CrPt5 [Cmmm] by r2SCAN+rVV10 => calculated density 19.21 g/cm³, decomposition energy (negative if stable) -3 meV/atom, energy of cohesion 5.96 eV per atom, N(E_F) 1.20 per eV per atom